Calculated properties

* wurtzite AlN [P63mc], interstitial N next to interstitial N, charge -1, spin 1/2, about C1 symmetry, nucleus: Al with 5 N at 1.90 to 2.00 Å, 1.91 Å from the atom with the most spin: DFT-HSE06 (remark: the sign means little, as η is near 1) e²qQ/h of ²⁷Al -9.73 MHz, asymmetry parameter η 0.94
* alpha-Al2O3 [R-3c, No. 167], La–Y defect pair (La_Al–Y_Al), charge +2, spin 1, about C1 symmetry, nucleus: Al with 5 O at 1.78 to 2.01 Å, 2.28 Å from the atom with the most spin: DFT-HSE06 e²qQ/h of ²⁷Al 7.61 MHz, asymmetry parameter η 0.88, net spin within the atom's Voronoi cell -0.006 electrons, net s-electron spin within the atom's projector augmented-wave sphere -0.002 electrons, p-projected spin magnetization within the atom's PAW sphere -0.004 electrons, d-orbital spin population in the atom's PAW sphere -0.001 electrons